Calculated properties

- aqueous species Cu(C3H3NS)(H2O)5²⁺, octahedral, doublet, ligand bound by 1 ring N; ligand, in any protonation state: thiazole: B3LYP-D4/C-PCM with 12 explicit outer waters average distance between Cu and the coordinating ring N of the ligand 1.992 Å, mean bond length ⟨Cu–O_w⟩ 2.199 Å, n_HB donated to outer-shell waters 10, number of hydrogen bonds accepted from outer-sphere water molecules 5
- HfSiO4 (space group I41/amd), oxygen–hafnium divacancy, charge -3, spin 1/2, about Cs symmetry, nucleus: O with 1 Si at 1.63 Å and 2 Hf at 2.12 to 2.26 Å, 1.63 Å from the atom with the most spin, mean of 2 alike: r2SCAN on HSE06 geometries ¹⁷O quadrupolar coupling constant C_Q -2.83 MHz, Voronoi spin population of the atom 0.058 electrons
- AuLu2 (space group Pnma), after r2SCAN structural relaxation, unit cell with b < a < c: PBEsol + Boltzmann transport with a constant mean free path (remark: not checked against measurements) transverse orbital magnetoresistance Δρ/ρ at Bλ = 100 T nm (averaged over three axes) 3.4 %, transverse orbital magnetoresistance Δρ/ρ at Bλ = 1000 T nm (averaged over three axes) 73 %, longitudinal orbital magnetoresistance Δρ/ρ at Bℓ = 100 T nm, averaged over three axes 1.9 %, longitudinal orbital magnetoresistance Δρ/ρ at Bℓ = 1000 T nm, averaged over three axes 27 %
- decomposition of surface-bound CH2CCHC to surface-bound CHCCHC and hydrogen adatom on Co(0001): optB88-vdW//rev-vdW-DF2 (remark: the same calculation in rev-vdW-DF2 missed its lab check) E_a from the adsorbed reactant 0.55 eV